DFT results

* ZB GaAs, Cl(As) defect, charge +2, atom: As with 4 Ga at 2.41 to 2.48 Å, 4.1 Å from the defect: HSE06 ΔSCF on r²SCAN geometries (remark: such values missed their lab check; one k-point can split like atoms by about 0.3 eV) ΔEB(As 3d) relative to the perfect crystal 0.55 eV